First-principles data

Compound & Symmetry & Case & Functional & Remark & Result \\
\hline
β-Si3N4 & P63/m & C on Si's site next to Ge on Si's site, net spin 0 μB at charge 0 and 1 μB at charge -1, in a metastable form at charge 0 & HSE06 & from an extrapolated curve; such barriers missed their lab check, and real ones can be far lower & height of the crossing point above the initial-state minimum in the configuration coordinate diagram, electron capture at q = 0 0.05 eV; Marcus barrier height for electron trapping at the defect with charge 0 0.00 eV; hole capture barrier from Marcus theory (initial charge state -1) 0.72 eV \\
GaAs & - & complex formed by an As vacancy defect and B on the Ga site, total spin moment of 0 μB in the +1 charge state and 1 μB in the 0 charge state, with a metastable structure in the 0 charge state & HSE06 & such barriers missed their lab check, and real ones can be far lower & height of the crossing point above the initial-state minimum in the configuration coordinate diagram, electron capture at q = +1 0.17 eV; Marcus barrier height for electron trapping at the defect with charge +1 0.04 eV; hole capture barrier from Marcus theory (initial charge state 0) 1.08 eV \\
GaN & - & complex formed by a N vacancy defect and Mg on the Ga site, net magnetization 1 μB (q = +1), 0 μB (q = 0) & DD-r2SCAN & one charge is never the lowest (negative U); such barriers missed their lab check, and real ones can be far lower & height of the crossing point above the initial-state minimum in the configuration coordinate diagram, electron capture at q = +1 0.74 eV; Marcus barrier height for electron trapping at the defect with charge +1 0.77 eV; hole capture barrier from Marcus theory (initial charge state 0) 0.00 eV \\
InP & - & Rh on the In site, net magnetization 2 μB (q = 0), 3 μB (q = -1) & DD-r2SCAN & the spin is unsure; such barriers missed their lab check, and real ones can be far lower & height of the crossing point above the initial-state minimum in the configuration coordinate diagram, electron capture at q = 0 0.29 eV; Marcus barrier height for electron trapping at the defect with charge 0 0.31 eV; hole capture barrier from Marcus theory (initial charge state -1) 0.59 eV \\